Calculated properties

TiRhAs in P-62m, no. 189
functional: r2SCAN
average interband contribution to Im(ε) in the 800–2500 nm range: 42

LaY2Cu4Ga2 in C2/m, no. 12
functional: r2SCAN
average volume per atom: 19.5 Å³ per atom